Computed values

When Pt migration by the vacancy mechanism in NbC [Fm-3m] (on Nb's site, paired with a vacancy of Nb) is calculated with RPBE on r2SCAN geometries (remark: not checked against measurements; the ideal crystal is unstable in this method), the E_b(solute–vacancy), with E_b > 0 for attraction is 0.36 eV.
When calcium diffusing by the vacancy mechanism in MoN [Pnma, No. 62] (replacing molybdenum, paired with a molybdenum vacancy, with b < c < a) is calculated with PBEsol on r2SCAN geometries (remark: not checked against measurements; the perfect host can distort, which makes this less sure; a structure wasn't relaxed in its final electronic state), the E_b(solute–vacancy), with E_b > 0 for attraction is 0.51 eV.
We ran optB86b-vdW on r2SCAN geometries on Sn migration by the vacancy mechanism in IrAl [Pm-3m] (on Al's site, paired with a vacancy of Al) (remark: not checked against measurements) and found that its E_b(solute–vacancy), with E_b > 0 for attraction is 0.42 eV.